Simulation summary

Al₃YN₄ (Cm, monoclinic), vanadium substitutional on aluminum, ordered-alloy cell, site 2a, N coordination number 4, mean interatomic distance to these N atoms 1.95 Å; r2SCAN; nearest-neighbour V–N distance, charge state -1 1.98 angstrom; Δr(V) from the lattice site, q = -1 0.11 angstrom